Simulation summary

r2SCAN+rVV10 predicts that tetrakis(dimethylamido)hafnium adsorbed on a full inhibitor layer of acetylacetone (enol) (bound by Hacac + OH* → C5H7O2* + H2O; 2.8 per nm²), less one molecule per cell, on (0001) surface of wurtzite CoO bearing 5.7 bridging OH groups per square nanometre, representing cobalt native oxide (supercell area of 1.40 nm²) (remark: it binds more strongly between the inhibitors) has a shortest adsorbate–surface C–H distance (C of the adsorbate, H of the surface) of 2.46 Å and a vertical distance of the precursor's Hf above the undisturbed layer's highest heavy atom of 2.3 Å.

r2SCAN+rVV10 gives Mo(CO)6 adsorbed on Ge(100)-(2×1), with one H on each dimer atom (1.28 nm² cell) a shortest adsorbate–surface C–H distance (C of the adsorbate, H of the surface) of 2.73 Å.